added argon atom in amorphous Ta2N, in one cell, at the most stable site, with nearby atoms Ta 2.55, N 2.60, Ta 2.64, N 2.65, Ta 2.69, N 2.73, N 2.80, Ta 3.01, Ta 3.05, Ta 3.20 Å away; r²SCAN (remark: a most stable site has a host atom moved to another place, and a lower one may have been missed; a learned potential made the glass); frequency of the lowest of three localized Ar vibrations with the host held fixed: 175 cm⁻¹; ν2 of Ar (fixed host, ν1 ≤ ν2 ≤ ν3): 243 cm⁻¹; highest of the three normal-mode frequencies of argon in a rigid host: 303 cm⁻¹